compound  theory  specific interface energy γ<sub>i</sub> [J/m²]
Er3Si5 on InGaAs2(110)  r²SCAN  0.15
Ru–InAlAs<sub>2</sub>(110) interface  r²SCAN  1.10